Calculated properties

According to DFT (PBE), Si substituting for As in In4P3As [R3m] (1 in 4) (remark: doubtful: the moment doesn't fit the electron count, so bands are partly filled on this k-mesh) has a total magnetic moment per cell of 0.556 μ_B and a maximum local spin moment of 0.068 μ_B.
At the AM05 level, an iron-for-nickel substitution (next to 1 Au, 3 Cu, 6 Ni and 4 Sn) in Ni4AuCuSn2 [R-3m] (Fe doping level: 25%) shows an electronic density of states near the Fermi level (within about 0.4 eV) of 0.760 states/eV per atom, a spin polarisation in the vicinity of the Fermi level of -36.09 %, a total magnetic moment per cell of 2.267 μ_B and a maximum local spin moment of 2.179 μ_B.